{"compound": "a Ge dangling bond (backed by two Ge and one Si) near the interface of SiO2 on relaxed Si0.25Ge0.75(001)", "system": "0.5 Å into the Si0.25Ge0.75 from interface 2, total charge 0, reaction: Ge• + HCl → Ge-Cl + H", "method": "HISS + transition-state theory with a kT/h prefactor", "remark": "one path at one site in one model; the released atom ends up bonded, not free; an end point may not be fully relaxed; more than one step, with one saddle converged; not checked against measurements", "log10 of the zero-point-corrected reverse rate per second (at 125 °C)": -2.6, "log10 of the zero-point-corrected reverse rate per second (at 400 °C)": 4.0}
{"compound": "twofold-coordinated N with a dangling bond (bonded to two Si) near the Si2N2O/Si(001) interface", "system": "4.7 Å into the amorphous Si2N2O from interface 2, total charge 0, reaction: N• + H2 → N-H + H", "method": "r²SCAN+rVV10 + transition-state theory with a kT/h prefactor", "remark": "one path at one site in one model; the released atom ends up bonded, not free; r2SCAN's zero-point terms may not suit the hybrids; not checked against measurements", "log10 of the zero-point-corrected reverse rate per second (at 125 °C)": 1.6, "log10 of the zero-point-corrected reverse rate per second (at 400 °C)": 6.5}
{"compound": "Ge dangling bond with mixed back-bonding (two Si, one Ge) near SiO2-covered relaxed Si0.75Ge0.25(001)", "system": "0.9 Å into the Si0.75Ge0.25 from interface 1, total charge 0, reaction: Ge• + HF → Ge-F + H", "method": "HSE06 + transition-state theory with a kT/h prefactor", "remark": "one path at one site in one model; the released atom ends up bonded, not free; the products have a lower arrangement; not checked against measurements", "log10 of the zero-point-corrected reverse rate per second (at 125 °C)": 3.5, "log10 of the zero-point-corrected reverse rate per second (at 400 °C)": 7.6}
{"compound": "V_O near the GeO2/Ge(001) interface", "system": "0.6 Å into the amorphous GeO2 from interface 1, total charge 0, reaction: among the atoms of Ge-Ge + NH3, a step that breaks N-H and forms Ge-H", "method": "r²SCAN+rVV10 + transition-state theory with a kT/h prefactor", "remark": "one path at one site in one model; a more direct path may be much lower; an end point may not be fully relaxed; not checked against measurements", "log10 of the zero-point-corrected reverse rate per second (at 125 °C)": 9.7, "log10 of the zero-point-corrected reverse rate per second (at 400 °C)": 11.2}
{"compound": "regular Ga-O bond near the interface of Al2SiO5 on GaN(0001)", "system": "0.1 Å into the amorphous Al2SiO5 from interface 1, the Ga face, (0001), of GaN against Al2SiO5, total charge 0, reaction: Ga-O + H2 → Ga-H + H-O", "method": "HSE06 + transition-state theory with a kT/h prefactor", "remark": "one path at one site in one model; the products have a lower arrangement; not checked against measurements", "log10 of the zero-point-corrected reverse rate per second (at 125 °C)": 9.8, "log10 of the zero-point-corrected reverse rate per second (at 400 °C)": 11.3}